r2SCAN+U (on a learned potential's structures, which DFT didn't relax again where its forces were small, with any size correction from that potential's own relaxations) predicts that 12R-Rb2LiFeF6 (space group R-3m) has a diffusion barrier of fluorine vacancies along the easiest route of 0.866 eV.
r2SCAN+U (on a learned potential's structures, which DFT didn't relax again where its forces were small, with any size correction from that potential's own relaxations) gives tetragonal RbCrF4 (space group P4/mbm, #127) (ion: F, by: vacancy, directions: 1) (remark: here with no correction for the supercell's size) a diffusion barrier of fluorine vacancies along the easiest route of 0.399 eV.
r2SCAN+U (on a learned potential's structures, which DFT didn't relax again where its forces were small, with any size correction from that potential's own relaxations) gives Rb2NaFeF6 (space group Fm-3m) a diffusion barrier of fluorine vacancies along the easiest route of 1.088 eV.